Simulation summary

InSbS in Cm, holes | HSE06 + spin-orbit coupling | Seebeck coefficient (1e+18 cm⁻³ doping, 600 K): 579 μV/K | Seebeck coefficient (1e+19 cm⁻³ doping, 600 K): 381 μV/K | Seebeck coefficient (1e+20 cm⁻³ doping, 600 K): 188 μV/K | Seebeck coefficient (1e+21 cm⁻³ doping, 600 K): 58 μV/K
AgRbS<sub>2</sub>SeZr in P2<sub>1</sub>/m, evaluated at temperature T = 300 K | r2SCAN+rVV10 | frequency below which phonons contribute 50% of κ<sub>L</sub> in 100 nm grains: 37 cm-1 | frequency below which phonons contribute 90% of κ<sub>L</sub> in 100 nm grains: 182 cm-1
bismuth niobate in Cmc2<sub>1</sub> | r2SCAN meta-GGA | index of refraction for a-polarized light: 2.519 | index of refraction for b-polarized light: 2.366 | n<sub>c</sub>: 2.402
Ba<sub>3</sub>F<sub>12</sub>Sc<sub>2</sub> in P4/mbm, hole transport | HSE06 + spin-orbit coupling (remark: The holes are so heavy that they may hop rather than move in bands, which the calculation assumes) | Seebeck coefficient (1e+18 cm⁻³ doping, 600 K): 798 μV/K | Seebeck coefficient (1e+19 cm⁻³ doping, 600 K): 599 μV/K | Seebeck coefficient (1e+20 cm⁻³ doping, 600 K): 402 μV/K | Seebeck coefficient (1e+21 cm⁻³ doping, 600 K): 211 μV/K
Au<sub>2</sub>Ca in Imma | PBEsol + spin-orbit coupling | ħω_p,a: 5.8 eV | ħω_p,b: 4.5 eV | plasma energy along the c axis: 5.0 eV
HfNiO<sub>6</sub>Pt in P4<sub>2</sub>nm, evaluated at temperature T = 300 K | r2SCAN+U | median mean free path of heat carriers: 47 nm | median heat-carrier speed: 2.5 km s⁻¹ | median phonon scattering time for heat-carrying modes: 17 ps
LaNbO<sub>6</sub>Ti in C2 | r2SCAN meta-GGA (remark: without LO-TO splitting) | ω<sub>max</sub>(Γ): 753 cm-1
Co<sub>2</sub>F<sub>8</sub>NiSr in P2/m | r2SCAN+U (remark: has imaginary modes) | lowest phonon frequency ω<sub>min</sub> (imaginary shown as negative): -32 cm-1 | phonon cutoff frequency: 542 cm-1 | highest Γ-point LO phonon wavenumber: 542 cm-1